Simulation summary

PdNi6Au3Sn2 (P-3m1) by r2SCAN => cell volume per atom 14.1 Å³ per atom
Co2NiGe3 (P4/mmm) by LDA => near-Fermi-level density of states (DOS, window half-width ≈ 0.2 eV) 0.797 states/eV per atom, spin polarisation in the vicinity of the Fermi level -33.56 %, highest spin magnetic moment among all atomic sites 0.429 Bohr magnetons
TaPt2Ni (I4/mmm), +2% uniaxial strain along [001] by r2SCAN => cell volume per atom 14.6 Å³ per atom
PbMn2Cl6 (P-31m), ε_[0001] = -1%, uniaxial by HSE06 => calculated E_gap 4.17 eV
TaNi6Cd (P4/mmm) by LDA => cell volume per atom 11.7 Å³ per atom
Ca3SeTe2 (P-3m1) by HSE06 => cell volume per atom 30.3 Å³ per atom
BiSbSeTe2, atomically thin sheet by vdW-DF2 (remark: doubtful) => ionization energy 6.23 eV
C10H5ClO3 (P-1) by RS-DDH => calculated E_g^dir 5.370 eV
Mo2S2SeTe (P3m1), -3% biaxial strain in the (0001) plane by r²SCAN+D3(BJ) => directional harmonic mean hole mass ⟨1/m_h*⟩⁻¹ 1.452 m₀, elastic strain energy 29.02 meV/atom, average in-plane stress (σ_xx + σ_yy)/2 (tensile > 0) -7.938 GPa
Co12Ag3Pd (P-6m2) by PBEsol => density 9.886 g/cc, mean nearest-neighbour distance 2.441 Å, lattice parameter a 5.159 Å, unit cell dimension c 8.286 Å, average distance from the Ag site to its 12 nearest neighbors 2.645 Å
Rb2AgRuF6 (Fm-3m) by BLYP => near-Fermi-level density of states (DOS, window half-width ≈ 0.2 eV) 0.832 states/eV per atom, spin polarisation in the vicinity of the Fermi level -99.99 %, highest spin magnetic moment among all atomic sites 0.797 Bohr magnetons
La2Ni3Pd4 (Fmmm) by r2SCAN => density 9.526 g/cc, mean nearest-neighbour distance 2.683 Å, lattice parameter a 5.078 Å, b lattice parameter 9.030 Å, unit cell dimension c 13.37 Å, average distance from the Ni site to its 8 nearest neighbors 2.604 Å
GaBN2 (R3m) by HSE06 => electron band mass 0.42 m₀
SrHg4Ge3 (P4/mmm) by MACE-MPA-0 (machine-learned potential) => softest optical mode frequency at q = 0 (negative if unstable) 14.33 cm⁻¹
KBiSn2O6 (R3), on the lattice of KBiTi2O6 by HSE06 => onset energy of strong light absorption (abs. coeff. 10/μm) 5.069 eV, optical reflectivity at a wavelength of 589 nm 11.48 %, refractive index n (λ = 589 nm) 2.025, extinction coefficient k at 589 nm 0.000, refractive index n (λ = 193 nm) 2.419, extinction coefficient k at 193 nm 0.687
Nb2MoWSe8 (Pm), +2% equibiaxial strain in (001), other strain components zero by r²SCAN+D3(BJ) (remark: doubtful: the cells may differ in a second way, such as a distortion that only some of them made, so their differences needn't come from the stated change) => near-Fermi-level density of states (DOS, window half-width ≈ 0.4 eV) 0.403 states/eV per atom
Ca3MgS4 (Cmmm) by HSE06 => onset energy of strong light absorption (abs. coeff. 10/μm) 4.647 eV, optical reflectivity at a wavelength of 589 nm 14.42 %, refractive index n (λ = 589 nm) 2.225, extinction coefficient k at 589 nm 0.000, refractive index n (λ = 193 nm) 2.505, extinction coefficient k at 193 nm 1.212
PdAgZnAl (F-43m), in the unit cell of PdAgZnIn by PBEsol => bulk modulus K 79 GPa
ZrTaCr2C4 (R-3m) by PET-OMat-S (machine-learned potential) => cell volume per atom 10.4 Å³ per atom
FeCoPd4Si10 (C2/m) by PET-OMat-S (machine-learned potential) => bulk modulus K 142 GPa
In2Al2STe3 (P3m1), biaxially strained by +1% in the (0001) plane by HSE06+D3 => lattice parameter a 4.126 Å, unit cell dimension c 17.38 Å, density 4.528 g/cc, mean nearest-neighbour distance 2.654 Å, shortest S–neighbor distance in the first coordination shell 2.585 Å, distance from sulfur to the furthest atom in its first coordination sphere 2.585 Å
Sc2IrCo (I41/amd) by PBEsol => near-Fermi-level density of states (DOS, window half-width ≈ 0.4 eV) 0.416 states/eV per atom, spin polarisation in the vicinity of the Fermi level 12.08 %, highest spin magnetic moment among all atomic sites 0.371 Bohr magnetons, total energy minus that of the P4/mmm configuration in which 67% of pairs are unlike 0.526 meV/atom
Ruddlesden-Popper Sr2TiO4 (I4/mmm), +1.5% biaxial strain in the (001) plane by CHGNet 0.3.0 (machine-learned potential) => elastic strain energy 3.756 meV/atom, average in-plane stress (σ_xx + σ_yy)/2 (tensile > 0) 2.664 GPa
Hf5Os4Co (P4/mmm), biaxially strained by -3% in the (001) plane by SevenNet-l3i5 (machine-learned potential) => cell volume per atom 16.7 Å³ per atom